Calculated properties

ordered Hf$_{0.75}$Zr$_{0.25}$O$_2$ [P1, triclinic]
functional: r2SCAN meta-GGA
B$_0$: 218 GPa

Ba$_2$Sr$_4$Y$_3$W$_6$N$_{18}$ [Immm, orthorhombic]
functional: r2SCAN meta-GGA
B$_0$: 151 GPa